Calculations on Ta2HfVC3 (P1) with SevenNet-l3i5 (machine-learned potential) yield a ΔH_mix relative to Ta2V2C3 (C2/m) and Ta2Hf2C3 (C2/m) of 41.84 meV/atom.